compound & symmetry & theory & remark & alloy formation enthalpy from the R3m parent compounds BeZn₃S₃Se and BeZn₃S₃Te [meV per atom] \\
\hline
Be₂Zn₆S₆TeSe & Pm, no. 6 & HSE06 hybrid DFT & doubtful: it includes the strain energy of another functional's geometry & 2.932 \\